{"formula": "amorphous Al2O3 with 7.2 OH/nm²", "case": "reaction [C2H5O]* + Mo(cht)(CO)3 → [C2H5O]Mo(cht)(CO)2* + CO (Mo(cht)(CO)3 = tricarbonyl(cycloheptatriene)molybdenum) at a full inhibitor layer of ethanol (bound by EtOH + OH* → C2H5O* + H2O; 5.4 per nm²), less one molecule per cell,, 1.11 nm² cell", "xc": "ωB97M-V//r2SCAN+rVV10", "remark": "not checked against measurements; a spectator ligand has slipped on or left its metal; from a constrained structure, not a true saddle; one patch of a glass that a learned potential made; the slab has a lower form", "transition-state energy (relative to the separated reactants) [eV]": 0.12, "activation barrier (from the adsorbed state) [eV]": 1.14}
{"formula": "amorphous HfO2", "case": "reaction Hf-O + H2O → Hf-OH + H-O of one molecule with one Hf-O bond, lowest found in a search over such bonds", "xc": "r2SCAN on r2SCAN+rVV10 geometries", "remark": "barely checked against measurements; a learned potential made the glass; probably about 0.2 eV too low, to judge by coupled cluster on molecules; the search is unsure in glasses with a metal; the molecule may have easier ways to react; the attacked bond doesn't fully break", "transition-state energy (relative to the free gas and the empty glass) [eV]": -0.82}
{"formula": "bare W(110)", "case": "reaction Ru(EtCp)(NC4H4) → C11H12NRu* + H* (by C-H scission; Ru(EtCp)(NC4H4) = (ethylcyclopentadienyl)(pyrrolyl)ruthenium), 1.13 nm² cell", "xc": "RPBE//r2SCAN+rVV10", "remark": "r2SCAN+rVV10 missed its lab check on barriers", "transition-state energy (relative to the separated reactants) [eV]": -1.29}
{"formula": "Ru(0001) (clean surface)", "case": "reaction Ru(tmm)(CO)3 → C7H5O3Ru* + H* (by C-H scission; Ru(tmm)(CO)3 = tricarbonyl(trimethylenemethane)ruthenium) at a full inhibitor layer of butanal (bound by butanal → C4H7O* + ½ H2; 3.8 per nm²), 1.57 nm² cell", "xc": "rev-vdW-DF2//r2SCAN+rVV10", "remark": "not checked against measurements; the inhibitors move aside, over an unknown barrier", "transition-state energy (relative to the separated reactants) [eV]": 0.67, "activation barrier (from the adsorbed state) [eV]": 1.19, "shift of the transition-state energy by the inhibitor (inhibited less uninhibited surface, each at its best site) [eV]": 3.71, "reaction energy (from the separated reactants to the adsorbed products) [eV]": 0.04}
{"formula": "amorphous Si3N4 film surface with NH2 and NH site densities of 4.3 and 4.3 nm⁻², respectively", "case": "reaction [C2H2N3]* + Mo(CO)6 → [C2H2N3]Mo(CO)5* + CO at a full inhibitor layer of 1,2,4-triazole (bound by triazole + NH2* → C2H2N3* + NH3; 3.4 per nm²), 1.16 nm² cell", "xc": "rev-vdW-DF2//r2SCAN+rVV10", "remark": "not checked against measurements; its edge-sharing tetrahedra may be unusually reactive; one patch of a glass that a learned potential made; the slab has a lower form", "transition-state energy (relative to the separated reactants) [eV]": 0.76, "activation barrier (from the adsorbed state) [eV]": 1.30, "reaction energy (from the separated reactants to the adsorbed products) [eV]": 0.08, "reaction energy (from the separated reactants to the separated products) [eV]": 0.24}
{"formula": "amorphous SiO2 with 4.1 OH/nm²", "case": "reaction [C6H4N3]* + HfCl4 → Cl* + [C6H4N3]HfCl3 at a full inhibitor layer of benzotriazole (bound by benzotriazole + OH* → C6H4N3* + H2O; 2.1 per nm²), 1.45 nm² cell", "xc": "optB88-vdW//r2SCAN+rVV10", "remark": "not checked against measurements; an unconfirmed saddle; one patch of a glass that a learned potential made; the slab has a lower form", "transition-state energy (relative to the separated reactants) [eV]": 0.34, "activation barrier (from the adsorbed state) [eV]": 1.51}
{"formula": "bare Cu(111)", "case": "reaction HfCp(NMe2)3 → C11H22HfN3* + H* (by C-H scission; HfCp(NMe2)3 = (cyclopentadienyl)tris(dimethylamido)hafnium) at a full inhibitor layer of 1-hexyne (bound by BuCCH → C6H9* + ½ H2; 6.1 per nm²), less one molecule per cell,, 1.48 nm² cell", "xc": "r2SCAN+rVV10", "remark": "not checked against measurements; a surface atom is drawn up, over an unknown barrier; from a constrained structure, not a true saddle", "transition-state energy (relative to the separated reactants) [eV]": 2.72, "activation barrier (from the adsorbed state) [eV]": 3.38, "shift of the transition-state energy by the inhibitor (inhibited less uninhibited surface, each at its best site) [eV]": 3.36}
{"formula": "amorphous TiO2 with 4.1 OH/nm²", "case": "reaction [C5H5N]H* + Ru(EtCp)2 → [C5H5N]Ru(EtCp)* + EtCpH (Ru(EtCp)2 = bis(ethylcyclopentadienyl)ruthenium) at a full inhibitor layer of pyridine (bound by pyridine + H* → C5H6N*; 1.4 per nm²), less one molecule per cell,, 1.46 nm² cell", "xc": "HSE06-D3(BJ)//r2SCAN+rVV10", "remark": "not checked against measurements; one patch of a glass that a learned potential made", "transition-state energy (relative to the separated reactants) [eV]": 1.16, "activation barrier (from the adsorbed state) [eV]": 2.29, "reaction energy (from the separated reactants to the adsorbed products) [eV]": 0.31, "reaction energy (from the separated reactants to the separated products) [eV]": 0.86}